{"formula": "C-type Dy2O3", "case": "Si interstitial (Si(i)), dopant-favourable growth limit, μ_Si − μ_Si(elemental) = 0 eV", "xc": "r2SCAN with HSE06 band edges", "remark": "a lower state may be missing; the guest's 4f shell is frozen; not checked against measurements", "formation energy in the +2 charge state with the Fermi level at the valence band maximum [eV]": -3.74, "formation energy in the +1 charge state with the Fermi level at the valence band maximum [eV]": 0.74, "formation energy in the 0 charge state with the Fermi level at the valence band maximum [eV]": 4.68}
{"formula": "cubic BAs", "sg": "F-43m", "case": "interstitial Mg, in the growth that favours it most, with chemical potentials relative to the elements of -1.51 eV for Mg", "xc": "r2SCAN with HSE06 band edges", "remark": "a lower state may be missing; not checked against measurements", "formation energy in the +2 charge state with the Fermi level at the valence band maximum [eV]": 4.21, "formation energy in the +1 charge state with the Fermi level at the valence band maximum [eV]": 5.81, "defect formation energy at mid-gap [eV]": 6.04}
{"formula": "alpha-TeO2", "sg": "P41212", "case": "Si on Te's site, in the growth that favours it most, with chemical potentials relative to the elements of -5.89 eV for Si and 0 eV for Te", "xc": "r2SCAN with HSE06 band edges", "remark": "not checked against measurements", "formation energy in the 0 charge state with the Fermi level at the valence band maximum [eV]": 1.82, "formation energy in the -1 charge state with the Fermi level at the valence band maximum [eV]": 5.15, "formation energy in the -2 charge state with the Fermi level at the valence band maximum [eV]": 8.18, "defect formation energy at mid-gap [eV]": 1.82}
{"formula": "2H-WSe2", "sg": "P63/mmc", "case": "Mo on W's site, in the growth that favours it most, with chemical potentials relative to the elements of -0.45 eV for Mo and 0 eV for W", "xc": "r2SCAN+rVV10 with HSE06 band edges", "remark": "not checked against measurements", "formation energy in the 0 charge state with the Fermi level at the valence band maximum [eV]": 0.01, "defect formation energy at mid-gap [eV]": 0.01}